Simulation summary

At the SCAN level, cubic AlN (aluminum nitride) (space group F-43m) (+1% equibiaxial strain in (001)) shows a strain-induced change in total energy of 1.992 meV/atom and a mean in-plane stress (negative in compression) of 3.068 GPa.

At the vdW-DF level, 4H-zinc sulfide (-0.5% uniaxial strain parallel to [0001]) shows a strain-induced change in total energy of 0.235 meV/atom and a uniaxial stress (+ tensile, − compressive) of -0.692 GPa.

At the PBEsol level, orthorhombic RaAlInTe4 (space group I222) (+2.4% uniaxial strain parallel to [100]) shows a strain-induced change in total energy of 2.912 meV/atom and a uniaxial stress (+ tensile, − compressive) of 1.073 GPa.

At the LDA level, orthorhombic Ga2SSe2 (space group Imm2) (+2% equibiaxial strain in (001)) shows a strain-induced change in total energy of 4.190 meV/atom and a mean in-plane stress (negative in compression) of 1.485 GPa.

At the PET-MAD-S 1.6 (machine-learned potential) level, orthorhombic Ba2Zn4Bi3P (space group C222) (+1.5% equibiaxial strain in (001)) (remark: doubtful: it relaxed to a cell whose proportions differ from the given one's by over 8%) shows a strain-induced change in total energy of 2.010 meV/atom and a mean in-plane stress (negative in compression) of 0.748 GPa.

At the MACE-MPA-0 (machine-learned potential) level, Y3LuB4 (space group Cm) (-1.6% biaxial strain in the (001) plane) shows a strain-induced change in total energy of 6.061 meV/atom and a mean in-plane stress (negative in compression) of -3.308 GPa.

According to PBEsol, orthorhombic Cs2Pb2I2Cl3Br (space group Amm2) (+1.8% shear, axes [100] and [001]) has a strain-induced change in total energy of 0.175 meV/atom and a stress in shear of 0.083 GPa.

According to r2SCAN, kesterite CZTS (-4.5% uniaxial strain parallel to [001]) has a strain-induced change in total energy of 6.494 meV/atom and a uniaxial stress (+ tensile, − compressive) of -2.214 GPa.

According to r2SCAN, cubic MgO (magnesium oxide) (space group Fm-3m) (-1% uniaxial strain parallel to [001]) has a strain-induced change in total energy of 0.676 meV/atom and a uniaxial stress (+ tensile, − compressive) of -2.968 GPa.

At the PBEsol level, 8H-silicon carbide (under biaxial strain of +1% in the (0001) plane, other dimensions fixed) shows a strain-induced change in total energy of 3.780 meV/atom and a mean in-plane stress (negative in compression) of 5.808 GPa.

At the r²SCAN-L level, β-beryllium oxide (-1% uniaxial strain parallel to [001]) shows a strain-induced change in total energy of 1.106 meV/atom and a uniaxial stress (+ tensile, − compressive) of -4.316 GPa.

At the r²SCAN+D3(BJ) level, trigonal HfPt3S8 (space group P-3m1) (under biaxial strain of +3% in the (0001) plane, other dimensions fixed) shows a strain-induced change in total energy of 25.33 meV/atom and a mean in-plane stress (negative in compression) of 6.535 GPa.

According to PET-OMat-S (machine-learned potential), trigonal Cs3F2Br (space group P-3m1) (-4.5% equibiaxial strain in (10-10)) has a strain-induced change in total energy of 11.66 meV/atom and a mean in-plane stress (negative in compression) of -1.217 GPa.

At the MACE-MPA-0 (machine-learned potential) level, ScPtPdIn (space group F-43m) (-1.2% biaxial strain in the (111) plane) shows a strain-induced change in total energy of 3.876 meV/atom and a mean in-plane stress (negative in compression) of -2.953 GPa.

At the PET-OMAD-S (machine-learned potential) level, monoclinic YBS3 (space group C2/m) (+0.75% equibiaxial strain in (001)) shows a strain-induced change in total energy of 0.880 meV/atom and a mean in-plane stress (negative in compression) of 1.052 GPa.

According to MACE-MPA-0 (machine-learned potential), tetragonal Ag2HgSnS4 (space group I-42m) (+1% uniaxial strain parallel to [001]) has a strain-induced change in total energy of 0.173 meV/atom and a uniaxial stress (+ tensile, − compressive) of 0.227 GPa.

At the PET-OMat-S+D3(BJ) (machine-learned potential) level, tetragonal Al3PAs2 (space group I-4m2) (+0.8% equibiaxial strain in (110)) shows a strain-induced change in total energy of 0.939 meV/atom and a mean in-plane stress (negative in compression) of 0.867 GPa.

According to PET-OMAD-S (machine-learned potential), NaYAs2O7 (space group C2) (+2% uniaxial strain along [100]) has a strain-induced change in total energy of 1.291 meV/atom and a uniaxial stress (+ tensile, − compressive) of 1.454 GPa.

According to PET-OMat-S (machine-learned potential), Ni2GeO4 (space group Fd-3m) (+2% biaxial strain in the (001) plane, other dimensions held) has a strain-induced change in total energy of 9.938 meV/atom and a mean in-plane stress (negative in compression) of 7.399 GPa.

According to GFN1-xTB (tight binding), hexagonal ordered Si0.5Sn0.5 (space group P63mc) (-1% equibiaxial strain in (0001)) has a strain-induced change in total energy of 1.668 meV/atom and a mean in-plane stress (negative in compression) of -0.997 GPa.

According to PBEsol, tetragonal ordered Ge0.125Si0.875 (space group P-4m2) (-4.5% uniaxial strain parallel to [001]) has a strain-induced change in total energy of 14.12 meV/atom and a uniaxial stress (+ tensile, − compressive) of -4.614 GPa.

According to WC, cubic Na3AuO (space group Pm-3m) (+1% equibiaxial strain in (001)) has a strain-induced change in total energy of 1.041 meV/atom and a mean in-plane stress (negative in compression) of 0.885 GPa.

At the PBEsol level, trigonal ordered InP0.5As0.5 (space group P3m1) (+2.4% equibiaxial strain in (0001)) shows a strain-induced change in total energy of 11.67 meV/atom and a mean in-plane stress (negative in compression) of 2.799 GPa.

According to r2SCAN, orthorhombic YLuO3 (space group Pnma) (+3% equibiaxial strain in (001)) has a strain-induced change in total energy of 20.77 meV/atom and a mean in-plane stress (negative in compression) of 7.906 GPa.